First-principles data

At the DFT-r2SCAN level, the (001) facet of RhMgLa$_{2}$O$_{6}$ in P2$_{1}$/c, monoclinic (terminated by 2 O, with MgRh beneath) shows a work function Φ of 4.96 eV.

At the DFT-r2SCAN level, the (001) surface of Ni4GeSi3 in Pm (ending in Si over Ni, Ni, Si and Si) shows a work function Φ of 4.51 eV.

According to r2SCAN+rVV10, the (101) surface of Sc4SbTe3 in I4/mmm (ending in ScTe over ScTe and ScSb) has a work function Φ of 3.22 eV.

According to DFT-r2SCAN, the (10$\bar{1}$0) facet of PdCaTeO$_{6}$ in P$\bar{3}$1c, trigonal (terminated by Pd (out of PdTe), with half a plane of O, half a plane of O, Te (out of PdTe) and Ca$_{2}$O$_{4}$ beneath) has a work function Φ of 6.33 eV.

According to DFT-r2SCAN, the (211) facet of Pu2C3-type yttrium sesquicarbide (Y-terminated, with C and C beneath) has a work function Φ of 2.72 eV.

According to DFT-r2SCAN, the (001) facet of D022 Ni$_{3}$V (terminated by 2 Ni, with VNi beneath) has a work function Φ of 4.51 eV.

According to DFT-r2SCAN, the (0001) facet of C14 Co$_{2}$Nb in P6$_{3}$/mmc, hexagonal (terminated by 3 Co, with Nb beneath) has a work function Φ of 4.89 eV.

According to DFT-r2SCAN, the (0001) surface of SrMgAu2Ga2 in P-3m1 (ending in Sr over Ga) has a work function Φ of 3.03 eV.

At the DFT-r2SCAN level, the (10-11) surface of Ba3FeIr2O9 in P63/mmc (ending in Fe over Ba2O6) shows a work function Φ of 3.94 eV.

At the DFT-r2SCAN level, the (001) facet of SnPdSrGe$_{2}$ in I4mm, tetragonal (Pd-terminated, with 2 Ge beneath) shows a work function Φ of 4.68 eV.

According to DFT-r2SCAN, the (01$\bar{1}$2) facet of Ga$_{2}$Au$_{2}$AgCa in P$\bar{3}$m1, trigonal (Au-terminated, with Ga beneath) has a work function Φ of 3.61 eV.

According to DFT-r2SCAN, the (11$\bar{2}$0) facet of BiSr$_{3}$O$_{6}$ in R$\bar{3}$, rhombohedral (O-terminated, with Sr beneath) has a work function Φ of 4.83 eV.

According to DFT-r2SCAN, the (103) surface of BaAg2In5 in Immm (ending in Ag over 2 In) has a work function Φ of 3.81 eV.

According to DFT-r2SCAN, the (100) surface of Nb5MoSn2 in P-4m2 (ending in half a plane of Nb over Nb2Sn) has a work function Φ of 3.86 eV.

According to DFT-r2SCAN, the (010) facet of IrEu$_{2}$LiO$_{6}$ in P2$_{1}$/c, monoclinic (O-terminated, with O beneath) has a work function Φ of 5.21 eV.

At the DFT-r2SCAN level, the (100) facet of Bi$_{2}$NbTi$_{5}$ in P$\bar{4}$m2, tetragonal (Ti-terminated, with TiNbBi beneath) shows a work function Φ of 3.27 eV.

At the DFT-r2SCAN level, the (10$\bar{1}$0) facet of Ta$_{3}$FeS$_{6}$ in P6$_{3}$22, hexagonal (FeTa$_{2}$S$_{4}$-terminated, with FeTa$_{2}$S$_{4}$ beneath) shows a work function Φ of 4.43 eV.

At the DFT-r2SCAN level, the (102) surface of Sc3RuRh2Ge3 in Amm2 (ending in 2 Ge over 2 Sc) shows a work function Φ of 3.96 eV.

At the DFT-r2SCAN level, the (100) facet of B2 BePd (Pd-terminated, with Be beneath) shows a work function Φ of 4.88 eV.

At the DFT-r2SCAN level, the (110) facet of AlRhY$_{4}$ in F$\bar{4}$3m, cubic (Al-terminated, with 4 Y beneath) shows a work function Φ of 3.37 eV.

At the DFT-r2SCAN level, the (001) facet of NbTi$_{2}$P in Cmcm, orthorhombic (NbP-terminated, with Ti beneath) shows a work function Φ of 4.17 eV.

According to DFT-r2SCAN, the (001) facet of SnIn$_{4}$Co$_{2}$Zr$_{4}$ in P2/m, monoclinic (Sn-terminated, with ZrIn beneath) has a work function Φ of 4.58 eV.

According to DFT-r2SCAN, the (011) facet of ReNbSi in Ima2, orthorhombic (terminated by 2 Nb, with 2 Si beneath) has a work function Φ of 4.32 eV.

According to DFT-r2SCAN, the (100) facet of tetragonal palladium(II) sulfide (Pd-terminated, with 2 S beneath) has a work function Φ of 5.65 eV.

According to DFT-r2SCAN, the (001) facet of Rh$_{2}$CaB$_{2}$ in Fddd, orthorhombic (Rh-terminated, with CaB$_{2}$ beneath) has a work function Φ of 3.21 eV.

According to DFT-r2SCAN, the (100) facet of Cu3Au-type Pb$_{3}$Na (NaPb-terminated, with 2 Pb beneath) has a work function Φ of 3.08 eV.

According to DFT-r2SCAN, the (100) facet of ditantalum silicide in I4/mcm, tetragonal (terminated by half a plane of Si, with Ta beneath) has a work function Φ of 4.35 eV.

At the DFT-r2SCAN level, the (100) facet of Ga$_{2}$Ti$_{6}$C in Fm$\bar{3}$m, cubic (Ti$_{2}$Ga$_{2}$-terminated, with Ti$_{4}$C beneath) shows a work function Φ of 3.60 eV.

At the DFT-r2SCAN level, the (111) surface of Ba2EuReO6 in Fm-3m (ending in Eu over Ba) shows a work function Φ of 2.28 eV.

At the DFT-r2SCAN level, the (110) surface of C15 ZrZn2 in Fd-3m (ending in Zn over ZrZn) shows a work function Φ of 4.41 eV.

According to DFT-r2SCAN, the (001) facet of ZrScN$_{2}$ in P4/mmm, tetragonal (ZrN-terminated, with ScN beneath) has a work function Φ of 1.84 eV.

At the DFT-r2SCAN level, the (01$\bar{1}$8) facet of Hf$_{4}$C$_{3}$N in R$\bar{3}$m, rhombohedral (Hf$_{4}$C$_{3}$N-terminated, with Hf$_{4}$C$_{3}$N beneath) shows a work function Φ of 3.24 eV.